DFT results

Q: What does r2SCAN on r2SCAN+rVV10 geometries give for intact adsorbed NMe3 on clean Si(100)-p(2×2) surface with asymmetric dimers (areal coverage of 0.85 per square nanometer)?
A: The shift of the vacuum level by the adsorbate (relative to the adsorbate-free surface) is -1.18 eV.

Task: estimate the r²SCAN result for the N_i-O_i defect pair in cubic rhodium metal (Rh) (Fm-3m) (108 atoms in the defect-free supercell) (remark: not checked against measurements).
Answer: binding energy (of the most stable configuration found, positive if they attract) 0.213 eV

Task: estimate the rev-vdW-DF2 result for the reaction Al(N(CH3)2)F* → Al(N(CH3)2)* + F* on Al-terminated γ-TiAl(110) (remark: this method puts whole depositions too far uphill).
Answer: reaction energy (each species adsorbed separately) 0.79 eV

Task: estimate the PBE0-D3(BJ)//ωB97X-D3(BJ) result for the gas-phase electron-impact dissociative ionization e + GeHCl → GeH⁺ + Cl + 2e (remark: not checked against measurements).
Answer: thermochemical threshold energy at 0 K 11.88 eV

Task: estimate the one-shot HSE06 on r2SCAN+rVV10 orbitals and geometries result for a free-standing ZrO2 slab (parent phase: polar orthorhombic Pca21, orientation: (001), cation layers: 6) (polar axis c, 1×2 cell, with 2 × (OH⁻ added on the positive face and H⁺ added on the negative face), doped with 2 N for O and 1 O vacancy per 53 Å² cell, dopants in the outermost cation layer at the polarization's positive face) (remark: not checked against measurements; includes a lasting rearrangement of the host; sensitive to the arrangement of H; the k-mesh can miss a band edge).
Answer: ionisation energy (polarization's positive face) 7.49 eV, ionisation energy (polarization's negative face) 5.98 eV, electron affinity (polarization's positive face) 2.85 eV, electron affinity (polarization's negative face) 1.33 eV and computed band gap (counting any surface states) 4.65 eV

Task: estimate the RPBE on r2SCAN+rVV10 geometries result for the Ru/o-Hf0.5Zr0.5O2/Ru stack in short circuit ((111)-oriented Pca2_1 film, (0001)-oriented metal) (6 cation planes thick, ordered alloy, hcp Ru strained to fit the film, abrupt single-domain model, polarization counted from cubic fluorite, with La in place of all the outermost cations and 1/2 O removed for each outermost cation at its top interface, at the bottom electrode) (remark: the same calculation in r2SCAN+rVV10 missed its lab check; includes any change in the interface's bonding).
Answer: change in the electron barrier on polarization switching (pointing away from the electrode minus toward it) -0.19 eV

Task: estimate the rev-vdW-DF2//r2SCAN+rVV10 result for the reaction O-[C4H12NSi]* + CoCp2 → O-Co(C5H5)* + [C4H12NSi]C5H5 (CoCp2 = bis(cyclopentadienyl)cobalt) at a full inhibitor layer of bis(dimethylamino)dimethylsilane (bound by SiMe2(NMe2)2 + H* → SiC4H12N* + C2H7N; 2.1 per nm²), less one molecule per cell, on amorphous SiO2 with 4.1 OH per nm² (1.45 nm² cell) (remark: not checked against measurements; from a constrained structure, not a true saddle; one patch of a glass that a learned potential made; the reference layer relaxed to a lower form; the slab has a lower form).
Answer: transition-state energy (relative to the separated reactants) 2.67 eV and activation barrier (from the adsorbed state) 3.29 eV

Task: estimate the r2SCAN+rVV10 result for a cluster of 4 Rh atoms on a 1L h-BN sheet (no reaction with the surface) (remark: this method missed its lab check).
Answer: energy of the heaped or upright form less the flat-lying form -0.79 eV

Q: What does one-shot HSE06 on r2SCAN+rVV10 orbitals and geometries give for a free-standing HfO2 slab (parent phase: polar orthorhombic Pca21, orientation: (111), cation layers: 5) (c-axis polarization, NH-for-O substitution on both sides of the slab (4 per side, cell area 45 Å²)) (remark: not checked against measurements; sensitive to the arrangement of H; the k-mesh can miss a band edge)?
A: The ionisation energy (polarization's positive face) is 3.60 eV, the ionisation energy (polarization's negative face) is 5.22 eV, the electron affinity (polarization's positive face) is 0.86 eV, the electron affinity (polarization's negative face) is 2.48 eV and the computed band gap (counting any surface states) is 2.74 eV.

Task: estimate the rev-vdW-DF2//r2SCAN+rVV10 result for HfCl4 adsorbed on a full inhibitor layer of acetic acid (bound by AcOH → C2H3O2* + ½ H2; 7.6 per nm²), less one molecule per cell, on bare Ru(0001) (1.57 nm² cell) (remark: not checked against measurements; the inhibitors move aside, over an unknown barrier).
Answer: molecular adsorption energy (negative if bound) -0.82 eV

Q: What does transition-state theory on rev-vdW-DF2//r2SCAN+rVV10 give for the reaction O-H* + HfCp2Cl2 → O-Hf(C5H5)Cl2* + CpH (with further changes of bonds; HfCp2Cl2 = dichlorobis(cyclopentadienyl)hafnium) on amorphous TiO2 with 4.1 OH per nm² (1.46 nm² cell, gas at 10 Pa) (remark: this method missed its lab check on sticking probabilities; one patch of a glass that a learned potential made; with estimated vibrations)?
A: The log10 of the rate constant of the reaction from the adsorbed state in s⁻¹ (250 °C) is 6.3.

Q: What does r2SCAN+rVV10//rev-vdW-DF2 give for the reaction WF3* → WF2* + F* on Si-terminated tetragonal WSi2(112) (remark: the same calculation in rev-vdW-DF2 missed its lab check; further bonds break past the saddle)?
A: The activation barrier from the adsorbed reactant is 0.07 eV.

Q: What does r2SCAN+rVV10 give for the reaction [C4H12NSi]* + Ru(tmm)(CO)3 → [C4H12NSi]Ru(tmm)(CO)2* + CO (Ru(tmm)(CO)3 = tricarbonyl(trimethylenemethane)ruthenium) at a full inhibitor layer of bis(dimethylamino)dimethylsilane (bound by SiMe2(NMe2)2 + H* → SiC4H12N* + C2H7N; 1.4 per nm²), less one molecule per cell, on Cu2O(100) with 5.6×10¹⁴ cm⁻² bridging OH (copper native oxide model) (1.43 nm² periodic slab model) (remark: not checked against measurements; an unconfirmed saddle)?
A: The transition-state energy (relative to the separated reactants) is 1.48 eV and the activation barrier (from the adsorbed state) is 2.26 eV.

Q: What does optB88-vdW on rev-vdW-DF2 geometries give for an ordered monolayer of the phosphonic acid C6H7O3P (R-PO(OH)2 → RPO3* + H2, R = phenyl) on Mo(110) (clean surface) (Γ = 4.09 molecules nm⁻², 2/cell) (remark: this kind of calculation missed its lab check; such changes were mostly too negative; noisy by about 0.05 eV)?
A: The change in work function on coating is -1.63 eV.

Q: What does r2SCAN+rVV10 on rescaled rev-vdW-DF2 geometries give for B in place of one Al atom 4.0 Å below the Al-terminated Al3Ta(110) surface (remark: the same calculation in rev-vdW-DF2 missed its lab check on pure metals)?
A: The substitution energy (B taken from gaseous BH3 minus 3/2 H2, Al returned to solid Al) is 0.53 eV.

Task: estimate the r²SCAN result for interstitial Ru (Ru_i) diffusion in tetragonal AlTiN2 (I4_1/amd) (ordered phase of the alloy).
Answer: Bader charge of Ru (at the transition state) -0.31 e, magnetic moment of Ru (at the transition state) 0.01 μB, relaxation volume (at the transition state) 27.0 Å³, shortest Ru-N distance (at the transition state) 1.91 Å, shortest Ru-Ti distance (at the transition state) 1.98 Å and shortest Ru-Al distance (at the transition state) 2.17 Å

Q: What does r2SCAN+rVV10 give for an N atom (in NH2; bonded to 2 H, and to O of the surface; accepting an H bond from O) of reacted NH (turned into NH2 (with H from the slab, on O)) on am-Al2O3 with a surface OH concentration of 7.2 per nm² (areal coverage of 0.90 per square nanometer) (remark: one small patch, and a learned potential made the glass; the surface is metastable, as it has a lower form; other products may be lower)?
A: The bond length N-H is 1.02 Å, the bond length N-O (to the surface) is 1.43 Å, the hydrogen-bond length from H to its acceptor (accepted from O) is 1.66 Å and the height above the adsorbate-free surface's top heavy atom is 0.3 Å.

Q: What does LDA give for Si-doped rutile TiO2 (1 Si replacing Ti in 8 formula units) ((101) film commensurately strained to IrO2, P-1 symmetry, axes in the ideal rutile setting) (remark: the same calculation in r2SCAN+rVV10 missed its lab check; r2SCAN+rVV10 missed a lab check of how strain shifts anatase's soft mode; undoped rutile TiO2 comes out much too soft)?
A: The soft-mode frequency along a is 159 cm-1, the soft-mode frequency along b is 159 cm-1, the soft-mode frequency along c is 122 cm-1, the soft-mode share of the ionic permittivity along a is 0.38, the soft-mode share of the ionic permittivity along b is 0.20 and the soft-mode share of the ionic permittivity along c is 0.42.

Q: What does r2SCAN+rVV10 with PBEsol's Born charges and ε∞ give for Sr-site-substituted SrTiO3 in the perovskite structure (1 Zn per 4 f.u.) (stress-free, space group Pm, pseudocubic axes a ≤ b ≤ c, single domain at 0 K and fixed strain) (remark: this method missed its lab check; the cell is polar, so this may be a frozen ferroelectric's response; omits the quantum motion that keeps real SrTiO3 non-polar)?
A: The permittivity between fields of ±1 MV/cm (along b) is 87.7, the polarization induced by 1 MV/cm (along b) is 7.68 μC/cm² and the energy density stored at 1 MV/cm (along b) is 3.63 J/cm³.

Task: estimate the DD-PBE0 on HSE06 geometries result for the F_i defect in monoclinic IGZO (InGaZnO4) (P2/m) (Ga and Zn ordered in rows, charge +2, spin 3/2, about Cs symmetry, nucleus: In with 6 O at 2.14 to 2.25 Å, 6.61 Å from the atom with the most spin, mean of 2 alike).
Answer: net spin on the atom (in its Voronoi cell) -0.001 electrons

Task: estimate the detailed balance with unit sticking on optB88-vdW//rev-vdW-DF2 result for CH3C(CH2)CH3 adsorbed at the Ru/Si-terminated (110) face of CsCl-type RuSi (remark: the same calculation in rev-vdW-DF2 missed its lab check on binding energies).
Answer: log10 of the desorption rate constant in s⁻¹ (200 °C) 9.1, log10 of the desorption rate constant in s⁻¹ (300 °C) 10.5 and log10 of the desorption rate constant in s⁻¹ (400 °C) 11.4

Q: What does PBEsol on rescaled r2SCAN geometries give for a freestanding 1.11 nm thick membrane with (0001) surface orientation, made of hexagonal molybdenum phosphide (MoP) (P-6m2) (7 atomic layers, Mo-terminated on both sides, ordered F adlayer of 5.5 atoms/nm² on the top surface, T = 300 K, transport along [11-20]) (remark: not checked against measurements; functionals differ widely on its moments)?
A: The ballistic conductance per width is 8.24 G₀/nm, the ballistic conductance per cross-sectional area is 0.577 ×10¹⁵ S/m², the ratio to the bulk's ballistic conductance per area is 0.920, the ratio to the bulk's conductivity (at the same constant relaxation time) is 0.378 and the ratio to the clean film's ballistic conductance (along the same crystal direction) is 0.847.

Q: What does ωB97M-V/SMD//B3LYP-D4 give for the aqueous oxidation of the Si-H bond of SiH(SiH3)2-H (a cluster model of silicon) by H2O2 with NH3 (3 further explicit waters, etchant at 1 mol/L, its parts already together, an alternative to the lowest path found, one-step oxidation) (remark: this method missed its lab check)?
A: The Gibbs energy barrier at 25 °C (largest rise from the reactants or any minimum reached first) is 117.5 kJ/mol.

Task: estimate the B3LYP-D4/C-PCM with 12 explicit outer waters result for aqueous [Sc(OH)(H2O)5]²⁺ (octahedral, singlet).
Answer: mean bond length from Sc to hydroxide 1.974 Å, mean bond length from Sc to water 2.173 Å, mean number of hydrogen bonds donated to the outer waters 10 and mean number of hydrogen bonds accepted from the outer waters 2.5